DFT results

Q: What does HSE give for NiPtTaZn in I-4m2?
A: The density of states N(E) averaged over approximately E_F ± 0.2 eV is 0.447 states/eV per atom and the mean Fermi velocity ⟨v_F⟩ is 4.147 10⁵ m/s.

Q: What does PBEsol+SOC give for MnFeZn4 in P4/mmm?
A: The density of states N(E) averaged over approximately E_F ± 0.2 eV is 0.472 states/eV per atom, the maximum spin magnetic moment on a single atom is 2.622 μ_B and the maximum on-site orbital magnetic moment (absolute value) is 0.060 μ_B.

Q: What does r2SCAN+SOC give for C2Ge2Pb3Sn in Pmm2 (+0.8% biaxial strain in the (001) plane)?
A: The density of states N(E) averaged over approximately E_F ± 0.2 eV is 0.238 states/eV per atom, the strain energy is 0.910 meV atom⁻¹ and the average in-plane normal stress (+ tensile, − compressive) is 0.705 GPa.

Q: What does PBEsol+SOC give for CaLaAgGa in F-43m?
A: The density of states N(E) averaged over approximately E_F ± 0.2 eV is 0.693 states/eV per atom.

Task: estimate the r2SCAN-L result for CPdV2 in R3m.
Answer: density of states N(E) averaged over approximately E_F ± 0.2 eV 0.880 states/eV per atom and mean Fermi velocity ⟨v_F⟩ 2.365 10⁵ m/s

Q: What does BEEF-vdW give for NiRh2Zn3 in P4/mmm?
A: The density of states N(E) averaged over approximately E_F ± 0.2 eV is 0.505 states/eV per atom.

Q: What does GGA-PBEsol give for NiRh2 in I4/mmm?
A: The density of states N(E) averaged over approximately E_F ± 0.2 eV is 1.727 states/eV per atom, the mean Fermi velocity ⟨v_F⟩ is 3.388 10⁵ m/s, the Hill-averaged shear modulus G_H is 137.1 GPa, the Young's modulus E in the Hill approximation is 352.0 GPa, the second-order elastic constant C11 is 460.3 GPa and the second-order elastic constant C12 is 155.1 GPa.

Q: What does OFR2 give for C4HfNb2Ta in Pmm2?
A: The density of states N(E) averaged over approximately E_F ± 0.2 eV is 0.328 states/eV per atom.